Simulation summary

At the PBEsol on HSE06 geometries level, the point defect V_O in rutile tin dioxide (charge +1, spin 1/2, about C2v symmetry, nucleus: Sn with 6 O at 2.05 to 2.09 Å, 4.82 Å from the atom with the most spin, mean of 4 alike) (remark: the isotropic part lacks core polarization) shows an isotropic ¹¹⁹Sn hyperfine coupling a of -238 MHz and an axial ¹¹⁹Sn hyperfine coupling b (A∥ = a + 2b) of -0.52 MHz.